DFT results

compound, space group, case, functional, remark, result, expt.
strontium platinum tin silicide (SrPtSn2Si), "I4mm, tetragonal", -, r2SCAN, -, softest optical mode frequency at q = 0 (negative if unstable) 83.23 cm⁻¹, -
CuAu2AsS4, I-42m, -, PBEsol, -, softest optical mode frequency at q = 0 (negative if unstable) -28.42 cm⁻¹, -
SnSe, Fmm2, at 3 GPa, LDA, -, softest optical mode frequency at q = 0 (negative if unstable) 45.31 cm⁻¹, -
Pt-Ni compound PtNi, "R-3m, rhombohedral", (11-20)-plane biaxial strain: +1%, PBEsol, -, softest optical mode frequency at q = 0 (negative if unstable) 128.0 cm⁻¹, -
Pd-Pt-Au compound Pd2PtAu, "P4/mmm, tetragonal", at the lattice parameters of Pd2CoAu, PET-OMat-S (machine-learned potential), -, softest optical mode frequency at q = 0 (negative if unstable) 85.28 cm⁻¹, -
zinc telluride (ZnTe), "P6_422, hexagonal", (11-20)-plane biaxial strain: +2.4%, bond-order (force field), doubtful: it relaxed to a cell whose proportions differ from the given one's by over 8%, softest optical mode frequency at q = 0 (negative if unstable) 41.88 cm⁻¹, -
Nb-Rh compound Nb3Rh, "Pm-3n, cubic", "ε_[110] = +1%, uniaxial", PET-OMat-S (machine-learned potential), -, softest optical mode frequency at q = 0 (negative if unstable) 115.9 cm⁻¹, -
Ruddlesden-Popper Zn2K3F7, -, (100)-plane biaxial strain: +1.6%, PBEsol, -, softest optical mode frequency at q = 0 (negative if unstable) 62.28 cm⁻¹; ⟨ε∞⟩ 2.284; n∞ (orientational average) 1.511, -
copper indium chloride (CuInCl4), "I-4, tetragonal", -, r2SCAN, -, softest optical mode frequency at q = 0 (negative if unstable) 53.04 cm⁻¹; ⟨ε∞⟩ 3.338; n∞ (orientational average) 1.827, -
Ca3AsBrCl2, "P4/mmm, tetragonal", at the lattice parameters of Ca3SbBrCl2, r2SCAN, -, softest optical mode frequency at q = 0 (negative if unstable) 44.67 cm⁻¹; ⟨ε∞⟩ 4.048; n∞ (orientational average) 2.012; optical anisotropy Δn (ne − no) -0.043, -
Si3C2, Cm, +0.8% biaxial strain in the (001) plane, r2SCAN, -, softest optical mode frequency at q = 0 (negative if unstable) 166.7 cm⁻¹, -
HfMnAu4, C2/m, -, HSE06, -, softest optical mode frequency at q = 0 (negative if unstable) 67.49 cm⁻¹, -
TlLi2PO4, "I-42m, tetragonal", "-1.5% [100] uniaxial strain, lateral dimensions fixed", PBEsol, -, softest optical mode frequency at q = 0 (negative if unstable) 66.54 cm⁻¹, -
GaIn3SbAs3, "P3m1, trigonal", -, r2SCAN, -, softest optical mode frequency at q = 0 (negative if unstable) 30.71 cm⁻¹, -
LuGe2NbO8, "I-4, tetragonal", -, PBEsol, -, softest optical mode frequency at q = 0 (negative if unstable) 136.6 cm⁻¹; ⟨ε∞⟩ 5.373; mean κ_lat (T = 300 K) 6.007 W/mK; in-plane (⊥ c) lattice thermal conductivity at 300 K 6.800 W/mK; c-axis phonon thermal conductivity κph at T = 300 K 4.420 W/mK; isotropic average of the lattice thermal conductivity tensor at 300 K in the absence of isotopic disorder 6.038 W/mK, -
Zr-Au-Cu compound Zr4AuCu, "Cmmm, orthorhombic", -, r2SCAN, -, softest optical mode frequency at q = 0 (negative if unstable) 57.72 cm⁻¹, -
Ti-Bi compound Ti3Bi2, "R-3m, rhombohedral", -, PET-OMat-S (machine-learned potential), -, softest optical mode frequency at q = 0 (negative if unstable) 64.87 cm⁻¹, -
ZnCd3Te3S, "Pmm2, orthorhombic", -, PBEsol, -, softest optical mode frequency at q = 0 (negative if unstable) 29.68 cm⁻¹, -
SO2, Aea2, at 3 GPa, LDA, -, softest optical mode frequency at q = 0 (negative if unstable) 92.05 cm⁻¹, -
lanthanum gold arsenide (LaAuAs), "P6_3/mmc, hexagonal", -, r2SCAN, -, softest optical mode frequency at q = 0 (negative if unstable) -34.69 cm⁻¹, -
beryllium zinc cadmium selenide (BeZnCd4Se6), "Cm, monoclinic", -, HSE06, -, softest optical mode frequency at q = 0 (negative if unstable) 43.23 cm⁻¹, -
sodium platinum selenide (NaPt2Se3), "R-3m, rhombohedral", -, PBEsol, -, softest optical mode frequency at q = 0 (negative if unstable) 60.85 cm⁻¹, -
BePb3S4, C2/m, -, HSE06, -, softest optical mode frequency at q = 0 (negative if unstable) 22.82 cm⁻¹, -
tantalum oxide (Ta2O5), "Cmmm, orthorhombic", -, r2SCAN, -, softest optical mode frequency at q = 0 (negative if unstable) -33.77 cm⁻¹; ⟨ε∞⟩ 4.885; n∞ (orientational average) 2.210, "Ta2O5 (phase not stated): electronic permittivity = 4.84 (refractive index squared), refractive index = 2.28 (at 400 nm)"
Ca2MgNAs, P4/mmm, -, r2SCAN, -, softest optical mode frequency at q = 0 (negative if unstable) 39.00 cm⁻¹, -
Ba-Ga compound BaGa5, "P6/mmm, hexagonal", -, PBEsol, -, "softest optical mode frequency at q = 0 (negative if unstable) 61.79 cm⁻¹; phonon resistivity ρph perpendicular to c at T = 300 K 28.27 μΩ·cm; ρc (phonon-limited, 300 K) 134.3 μΩ·cm; EPC constant λ 1.362; electron mean free path at 300 K 3.266 nm", -
In3P2, R-3m, -, PET-OMAD-S (machine-learned potential), -, softest optical mode frequency at q = 0 (negative if unstable) 59.17 cm⁻¹, -
strontium platinum germanide (SrPtGe3), "I4mm, tetragonal", -, HISS, -, softest optical mode frequency at q = 0 (negative if unstable) 97.30 cm⁻¹, -
potassium silver titanium sulfide (K2Ag2TiS4), "C222, orthorhombic", -, HSE12s+SOC, -, softest optical mode frequency at q = 0 (negative if unstable) 11.45 cm⁻¹, -
YSF, "Pnma, orthorhombic", (001)-plane biaxial strain: -3%, r2SCAN, -, softest optical mode frequency at q = 0 (negative if unstable) 41.59 cm⁻¹; ⟨ε∞⟩ 4.261; n∞ (orientational average) 2.064, -
In3AlP3Sb, Pmm2, on the lattice of In3AlAs3Sb, PET-OMat-S (machine-learned potential), -, softest optical mode frequency at q = 0 (negative if unstable) 61.97 cm⁻¹, -
clausthalite (PbSe), -, (110)-plane biaxial strain: -0.5%, vdW-DF-cx, -, softest optical mode frequency at q = 0 (negative if unstable) 57.84 cm⁻¹, -